DFT results

crystal & space group & system & method & μ(Li) [Bohr magnetons] & Ω$_{rel}$ [Å³] & shortest Li-Ti interatomic distance [angstrom] & shortest Li-Al interatomic distance [angstrom] \\
\hline
Ti$_{2}$AlN & P6$_{3}$/mmc & Li$_{\mathrm{Al}}$ defect & r2SCAN meta-GGA & 0 & 2.7 & 2.85 & 2.93 \\